Simulation summary

We ran DD-r2SCAN on F on C's site next to P on C's site in 4H-SiC [P63mc] (in its lowest form at each charge) (remark: not checked against measurements) and found that its relaxation volume (charge +2, Fermi level at the valence band top) is 15.0 Å³, its relaxation volume (charge +2, Fermi level at the conduction band bottom) is 15.9 Å³, its slope of the formation energy with tensile biaxial strain in the (001) plane (charge +2, Fermi level at the valence band top) is -409 meV/%, its slope of the formation energy with tensile strain under uniaxial stress along [100] (charge +2, Fermi level at the valence band top, minimum over orientations) is -257 meV/% and its slope of the formation energy with tensile strain under uniaxial stress along [100] (charge +2, Fermi level at the valence band top, maximum over orientations) is 0 meV/%. When a complex of a F substitutional on O and a Ti substitutional on Hf in monoclinic HfO2 (most stable geometry for each charge state) is calculated with HSE06 (remark: not checked against measurements), the relaxation volume (charge 0) is -1.9 Å³. When a complex of substitutional Al and substitutional B in diamond cubic Si (most stable geometry for each charge state) is calculated with r2SCAN, the relaxation volume (charge 0) is -11.5 Å³, the slope of the formation energy with tensile biaxial strain in the (001) plane (charge 0) is 88 meV/%, the slope of the formation energy with tensile strain under uniaxial stress along [110] (charge 0, minimum over orientations) is -3 meV/% and the slope of the formation energy with tensile strain under uniaxial stress along [110] (charge 0, maximum over orientations) is 85 meV/%.